Calculated properties

Formula; System; Method; Remark; Solute segregation energy, referenced to a substitutional site in bulk Ru (negative values favour segregation) [eV]
hcp Ru (20-21)[1-210] symmetric tilt grain boundary containing Mg; Ru substitutional site, 1.2 Å off the boundary plane, 1 solute/0.72 nm²; r²SCAN; this method missed its lab check; -0.11